DFT results

r²SCAN+rVV10 gives Mg$_{2}$PdIn$_{2}$ in #139 a hyperbolic bandwidth of 0.00 eV, a C*$_{ab}$ of 4, a lightness L* of 94, a CIE a* of -1, a b* color value (+ yellow, − blue) of 4 and a minimum principal-axis plasma energy ħω_p,min of 7.55 eV. DFT-r2SCAN gives AlB2-type NbB2 in P6/mmm a hyperbolic bandwidth of 0.00 eV, a lightness L* of 88 and a minimum principal-axis plasma energy ħω_p,min of 8.53 eV. DFT-r2SCAN predicts that LiMgAgSn in #216 has a hyperbolic bandwidth of 0.00 eV, a C*$_{ab}$ of 9, a lightness L* of 84, a CIE a* of -1, a b* color value (+ yellow, − blue) of -9 and a minimum principal-axis plasma energy ħω_p,min of 4.37 eV. DFT-r2SCAN gives YPd$_{2}$In in #194 a hyperbolic bandwidth of 0.00 eV, a C*$_{ab}$ of 18, a lightness L* of 72, a CIE a* of 9, a b* color value (+ yellow, − blue) of 15 and a minimum principal-axis plasma energy ħω_p,min of 3.67 eV. DFT-r2SCAN predicts that LiRhGa$_{2}$ in #225 has a hyperbolic bandwidth of 0.00 eV, a C*$_{ab}$ of 7, a lightness L* of 69, a CIE a* of 6, a b* color value (+ yellow, − blue) of -3 and a minimum principal-axis plasma energy ħω_p,min of 7.58 eV. DFT-r2SCAN gives NiZnGe in #216 a hyperbolic bandwidth of 0.00 eV, a C*$_{ab}$ of 8, a lightness L* of 74, a CIE a* of 7, a b* color value (+ yellow, − blue) of 2 and a minimum principal-axis plasma energy ħω_p,min of 8.15 eV. r²SCAN+rVV10 gives BiThTe in #63 a hyperbolic bandwidth of 0.70 eV, a C*$_{ab}$ of 6, a lightness L* of 71, a CIE a* of -1, a b* color value (+ yellow, − blue) of -6 and a minimum principal-axis plasma energy ħω_p,min of 0.56 eV. r²SCAN+rVV10 gives YSiBr in #164 a hyperbolic bandwidth of 1.73 eV, a C*$_{ab}$ of 14, a lightness L* of 70, a CIE a* of 9, a b* color value (+ yellow, − blue) of 12 and a minimum principal-axis plasma energy ħω_p,min of 0.26 eV. r²SCAN+rVV10 predicts that SrMgZnTe in #216 has a hyperbolic bandwidth of 0.00 eV, a C*$_{ab}$ of 10, a lightness L* of 70, a CIE a* of 4, a b* color value (+ yellow, − blue) of -9 and a minimum principal-axis plasma energy ħω_p,min of 3.86 eV. DFT-r2SCAN gives Heusler LiNi$_{2}$Ge a hyperbolic bandwidth of 0.00 eV, a C*$_{ab}$ of 9, a lightness L* of 76, a CIE a* of -1, a b* color value (+ yellow, − blue) of 9 and a minimum principal-axis plasma energy ħω_p,min of 6.51 eV. DFT-r2SCAN predicts that MgNiIn$_{2}$ in #63 has a hyperbolic bandwidth of 0.00 eV, a C*$_{ab}$ of 8, a lightness L* of 80, a CIE a* of -1, a b* color value (+ yellow, − blue) of -8 and a minimum principal-axis plasma energy ħω_p,min of 4.46 eV. DFT-r2SCAN predicts that Chevrel-phase YMo$_{6}$S$_{8}$ in #148 has a hyperbolic bandwidth of 0.00 eV, a C*$_{ab}$ of 5, a lightness L* of 73, a CIE a* of -1, a b* color value (+ yellow, − blue) of 5 and a minimum principal-axis plasma energy ħω_p,min of 1.00 eV. DFT-r2SCAN predicts that CaAlB4 in Cmmm has a hyperbolic bandwidth of 0.00 eV, a C*$_{ab}$ of 5, a lightness L* of 65, a CIE a* of 3, a b* color value (+ yellow, − blue) of 4 and a minimum principal-axis plasma energy ħω_p,min of 2.69 eV. DFT-r2SCAN gives MgPd$_{2}$Si in #225 a hyperbolic bandwidth of 0.00 eV, a C*$_{ab}$ of 40, a lightness L* of 68, a CIE a* of 29, a b* color value (+ yellow, − blue) of 27 and a minimum principal-axis plasma energy ħω_p,min of 7.50 eV. DFT-r2SCAN gives TiNbSe4 in P2/m a hyperbolic bandwidth of 0.37 eV, a C*$_{ab}$ of 16, a lightness L* of 61, a CIE a* of 15, a b* color value (+ yellow, − blue) of 7 and a minimum principal-axis plasma energy ħω_p,min of 0.98 eV. r²SCAN+rVV10 gives Na$_{2}$BaCu$_{3}$P$_{3}$ in #187 a hyperbolic bandwidth of 0.35 eV, a C*$_{ab}$ of 15, a lightness L* of 61, a CIE a* of 8, a b* color value (+ yellow, − blue) of 12 and a minimum principal-axis plasma energy ħω_p,min of 0.75 eV. r²SCAN+rVV10 gives AcBiTe$_{4}$ in #129 a hyperbolic bandwidth of 1.92 eV, a C*$_{ab}$ of 9, a lightness L* of 79, a CIE a* of 1, a b* color value (+ yellow, − blue) of 9 and a minimum principal-axis plasma energy ħω_p,min of 0.42 eV. DFT-r2SCAN gives YPt2In7 in I4/mmm a hyperbolic bandwidth of 0.00 eV, a C*$_{ab}$ of 5, a lightness L* of 83, a CIE a* of -1, a b* color value (+ yellow, − blue) of 5 and a minimum principal-axis plasma energy ħω_p,min of 4.36 eV. DFT-r2SCAN predicts that W2NiB2 in Immm has a hyperbolic bandwidth of 0.00 eV, a C*$_{ab}$ of 5, a lightness L* of 78, a CIE a* of -2, a b* color value (+ yellow, − blue) of 4 and a minimum principal-axis plasma energy ħω_p,min of 3.42 eV. DFT-r2SCAN predicts that SrTl$_{2}$Sn in #123 has a hyperbolic bandwidth of 0.00 eV, a C*$_{ab}$ of 1, a lightness L* of 90, a CIE a* of -1, a b* color value (+ yellow, − blue) of 1 and a minimum principal-axis plasma energy ħω_p,min of 6.56 eV. DFT-r2SCAN predicts that ZrRhP in #62 has a hyperbolic bandwidth of 0.00 eV, a C*$_{ab}$ of 3, a lightness L* of 77, a CIE a* of 3, a b* color value (+ yellow, − blue) of 2 and a planar-surface α$_{s}$ of 47 %. r²SCAN+rVV10 gives YCo$_{2}$B$_{2}$ in #139 a hyperbolic bandwidth of 0.00 eV, a C*$_{ab}$ of 9, a lightness L* of 74, a CIE a* of 2, a b* color value (+ yellow, − blue) of 9 and a minimum principal-axis plasma energy ħω_p,min of 3.94 eV. DFT-r2SCAN predicts that Li$_{2}$MgIn$_{2}$ in #166 has a hyperbolic bandwidth of 0.00 eV, a C*$_{ab}$ of 0.00, a lightness L* of 87, a CIE a* of 0.00, a b* color value (+ yellow, − blue) of 0.00 and a minimum principal-axis plasma energy ħω_p,min of 4.76 eV. r²SCAN+rVV10 predicts that ZrBi in #221 has a hyperbolic bandwidth of 0.00 eV, a C*$_{ab}$ of 4, a lightness L* of 78, a CIE a* of 4, a b* color value (+ yellow, − blue) of 0.00 and a minimum principal-axis plasma energy ħω_p,min of 5.44 eV.